First-principles data

Crystal  System  Method  Remark  Result
hydroxylated m-ZrO2(-111) with 4.5 × 10¹⁴ bridging OH/cm²  reaction O-[C3H9Si]* + Zr(NMe2)4 → O-Zr(NMe2)3* + [C3H9Si]NMe2 (Zr(NMe2)4 = tetrakis(dimethylamido)zirconium) at a full inhibitor layer of (dimethylamino)trimethylsilane (bound by SiMe3(NMe2) + H* → SiC3H9* + C2H7N; 3.0 per nm²), 1.33 nm² cell, gas at 10 Pa  transition-state theory on ωB97M-V//r2SCAN+rVV10  not checked against measurements; a higher saddle may lie on the way; from a constrained structure, not a true saddle; with estimated vibrations  log10 of the first-order rate constant for reaction of the adsorbed species, in s⁻¹, at 250 °C -26.9
gaseous Ir(NH2)⁻  doublet, anion of: amidoiridium  r2SCAN-D4//ωB97X-D3(BJ)  -  change in electronic energy from doublet to quartet 0.21 eV
the reaction MoO2Cl2* → MoOCl2* + O* on Mo(110) precovered with 6.2 O per nm²  1.12 nm² cell  RPBE//rev-vdW-DF2  the layer rearranges into a higher form than its reference, and a lower one may exist  apparent activation barrier, referenced to the gas-phase reactant -1.13 eV; change in transition-state energy from the clean surface, with both energies relative to the gas 1.68 eV
amorphous InGaZnO4 quenched at 3 K/ps  Ga atom (bonded to 4 O; 3.17 Å from the defect) at an O vacancy holding two H (charge +2; as one H on metal and a hydroxyl; the missing O was bonded to 2 In and 1 Zn; nearest metals In at 2.1 Å, Zn at 2.1 Å, In at 2.2 Å, Ga at 2.9 Å and Zn at 3.4 Å)  r2SCAN  such values missed their lab check; a learned potential made the glass  ⁷¹Ga QCC (C_Q) -18.7 MHz; electric-field-gradient (EFG) asymmetry η 0.79
α-cristobalite SiO2(101) with 4.9 Q³ silanols/nm²  O atom (in CHCl3MoO2; bonded to C and Mo; accepting an H bond from O; one of 2 alike) of the adsorbed product of the step O-MoCl4* + HCOOH → O-MoCl3(O2CH)* + HCl (earlier: MoCl5 binds at O-H and loses Cl as HCl), coverage 0.61 per nm²  PBEsol ΔSCF on r2SCAN+rVV10 geometries  its lab check passed, but had no case like this; the product may have lower forms  O 1s XPS peak position on a binding-energy scale zeroed at the adsorbate-free surface's vacuum level and calibrated with one measured line 538.77 eV; O 1s binding energy shift relative to the substrate peak 0.83 eV
gas-phase reaction Al(N(CH3)2)2Br → Al(N(CH3)2)(CH3N)Br + CH3  -  a collision-limit estimate on r2SCAN-D4//PBE0-D3(BJ) with Lindemann falloff  not checked against measurements  log10 of an upper bound on the rate constant in s⁻¹ at 300 °C, in 100 Pa of N2 -9.7
bare bixbyite-type In2O3(111)  ligand transfer O* + NbF5 → O-NbF4* + F*, which hands F to a top In atom (originally bonded to 5 O), 1.78 nm² cell  HSE06-D3(BJ)//r2SCAN+rVV10  not checked against measurements; a higher saddle may lie on the way  E(TS) − E(adsorbed state) 1.03 eV; transition state energy with respect to the separated reactants -1.50 eV; backward reaction barrier 0.63 eV
a free-standing (110) film of 8 cation layers cut from polar orthorhombic (Pca21) HfO2  polar axis c, with 3 H2O taken up on each face per 36 Å² cell  r2SCAN+rVV10  not checked against measurements  (d_1,2 − d_bulk)/d_bulk for cation planes numbered from the surface (mean over both sides of the slab) 2.3 %; (d_2,3 − d_bulk)/d_bulk for cation planes numbered from the surface (mean over both sides of the slab) -1.4 %; (d_3,4 − d_bulk)/d_bulk for cation planes numbered from the surface (mean over both sides of the slab) 1.6 %; (d_4,5 − d_bulk)/d_bulk for cation planes numbered from the surface (mean over both sides of the slab) -0.8 %